Computed values

orthorhombic chromium vanadate (space group Imma, No. 74) / r2SCAN+U / shear modulus 86 GPa / Young's modulus 216 GPa
monoclinic Sr₇Si₂₁N₃₂ (space group Pm, No. 6) / r²SCAN / energy of formation -1.34 eV/atom
ZrTaCN (space group P4/mmm) / r²SCAN / net moment 0.00 μB/atom
monoclinic Ag₁₆Cd₇Mn₂Sn₇Te₂₄S₆I₂ (space group Cm, No. 8) / r2SCAN+rVV10 / shear modulus 12 GPa / Young's modulus 33 GPa
InAlI4 (space group I-4) / HSE / net moment 0.00 μB/atom
rhombohedral Ga₃Al₅O₁₂ (space group R3, No. 146) / HSE / calculated band gap 6.32 eV
triclinic NaWS₃(100) (space group P1̄, No. 2) / r2SCAN+rVV10 / surface energy 0.28 J/m2
BaPdSi (space group P213), (100) surface / r²SCAN / work function 2.90 eV
hexagonal MoBeB(112̄4) (space group P6₃/mmc, No. 194) / LDA / work function 4.95 eV
RbCuHfS3 (space group Cmcm), (010) surface / r²SCAN / surface energy 0.33 J/m2
orthorhombic RbScO₂(100) (space group Pna2₁, No. 33) / r²SCAN (remark: perhaps lowered by a distortion) / surface energy 0.76 J/m2
orthorhombic selenium dioxide (space group P2₁2₁2₁, No. 19) / r2SCAN+rVV10 / density 4.26 g/cm³ / energy above competing phases 24 meV/atom / cohesive energy 3.53 eV/atom; vs experiment: SeO2 (downeyite, P42/mbc): density 4.161 g/cm³ (X-ray)